DFT results

We ran r2SCAN shifted to the HSE06 gap on LiNb13O33 in C2/m and found that its refractive index at long wavelengths is 2.15, its electronic permittivity is 4.61, its refractive index at 589 nm is 2.22, its birefringence at long wavelengths is 0.079, its birefringence at 589 nm is 0.092 and its Abbe number is 21. When Ca2PdNbO6 in P2_1/m, monoclinic is calculated with r2SCAN shifted to the HSE06 gap, the refractive index at long wavelengths is 2.64, the electronic permittivity is 6.95, the refractive index at 589 nm is 3.76, the birefringence at long wavelengths is 0.386, the birefringence at 589 nm is 2.057 and the onset of direct absorption at 1 per μm is 1.86 eV.